DFT results

ordered Hg$_{0.5}$Cd$_{0.5}$Se (space group P$\bar{4}$m2) | r2SCAN+rVV10 | bulk modulus 54 GPa
Os$_{2}$AgB$_{3}$ (space group P$\bar{3}$m1) | r2SCAN+rVV10, with independent particles | film's extinction coefficient k at 193 nm 1.97 | film's refractive index n at 193 nm 2.02 | thickness for an optical density of 3 at 193 nm 54 nm
ScIr$_{3}$B$_{4}$ (space group P6$_{3}$/m) | DFT (r2SCAN) | formation energy -0.6 eV per atom
Pb$_{4}$CuSe$_{4}$Br (space group P3m1) | HSEsol | net magnetic moment 0.0 μB per atom
Cs$_{4}$PbSnGe$_{2}$ (space group I$\bar{4}$) | hybrid DFT (HSE06) | computed least direct gap 1.26 eV | computed band gap with spin-orbit coupling 1.15 eV
La$_{2}$Cu$_{2}$In (space group P4/mbm) | r2SCAN with the coupling to phonons | Sommerfeld coefficient γ in r2SCAN 13.80 mJ/(mol K²)
Sc$_{3}$Zr$_{5}$Ti (space group P$\bar{6}$2m) | DFT-PBEsol | computed band gap 0.0 eV
TlIn$_{3}$P$_{4}$ (space group P$\bar{4}$3m), (210) face | r2SCAN+rVV10 | surface energy 0.9 J/m²
BeSiO3 (space group Ibam) | DFT (r2SCAN) | bulk modulus 92 GPa
LuNbO3 (space group P21) | r2SCAN with independent particles and HSE06's gap, at long wavelengths | long-wave birefringence by independent particles 0.672 | long-wave refractive index by independent particles 2.60
NiRuBe$_{2}$ (space group Fm$\bar{3}$m) | DFT (r2SCAN) | computed band gap 0.0 eV
B82-Zr2Al (space group P63/mmc) | DFT (r2SCAN) | volume 21 Å³ per atom
Co2Ga2GeO8 (space group C2/m), temperature: 300 | Boltzmann equation in PET-MAD, on a structure that the potential relaxed and DFT didn't | share of the lattice thermal conductivity that is tunnelling between modes at 300 K by the Boltzmann equation in a learned potential 1.00 % | share of the heat-carrying phonons' scattering that is by four-phonon collisions at 300 K by the Boltzmann equation in a learned potential 6.0 % | free path beyond which half of the heat is carried at 300 K by the Boltzmann equation in a learned potential 86.9 nm | lattice thermal conductivity along a at 300 K by the Boltzmann equation in a learned potential 11.64 W/(m K) | lattice thermal conductivity along b at 300 K by the Boltzmann equation in a learned potential 38.53 W/(m K) | lattice thermal conductivity along c at 300 K by the Boltzmann equation in a learned potential 17.50 W/(m K)
ZnGeN2 (space group I-42d), temperature: 300, bands: hse06, carriers: holes, doping: 19 | strained cells' levels (r2SCAN, without spin-orbit coupling) | holes' deformation potential 1.0 eV
Sr$_{18}$NiTi$_{6}$Ge$_{2}$O$_{36}$ (space group Fmmm) | DFT (r2SCAN) | electronic permittivity 4.58 | lowest optical vibration at Γ 50 cm⁻¹ | highest vibration at Γ, with the longitudinal shift 809 cm⁻¹ | static birefringence 1.97 | lowest polar vibration 106 cm⁻¹
ordered Hf$_{0.75}$Ti$_{0.25}$Ru (space group Im$\bar{3}$m) | DFT (r2SCAN) | computed band gap 0.0 eV